DFT results

formula & space group & case & method & result \\
\hline
SiO2 & P1, #1 & ε_biax = -2% in the (001) plane & DFT (PBEsol) & longest O bond length in the first coordination shell 1.643 Å; perpendicular strain ε_⊥ along the (001) normal 1.846 % \\
Pb2NbZrO6 & Fm-3m, #225 & uniaxially strained by +0.5% along [110] & r2SCAN+rVV10 & cell volume per atom 14 A^3/atom \\